Calculated properties

titanium dioxide (112) [I41/amd]/barium antimonate (10-12) stack, fit 2 | r²SCAN+rVV10 with HSE06 band edges | VBM of the film relative to the substrate: 0.829 eV | CBM of the film relative to the substrate: -0.443 eV